Simulation summary

With HSE06 on r2SCAN geometries, we obtain for a Ga atom (bonded to 5 O; to 6 O without the defect; 1.98 Å from the defect) at an O vacancy (charge +2; the missing O was bonded to 3 Ga; nearest metals Ga at 2.0 Å, Ga at 2.1 Å, Ga at 2.7 Å, Ga at 2.9 Å and Ga at 3.3 Å) in amorphous Ga-Zn oxide (Ga:Zn = 5:1) (remark: such values missed their lab check; a learned potential made the glass; includes a lasting rearrangement of the glass) a quadrupole coupling C_Q of ⁷¹Ga of -18.1 MHz.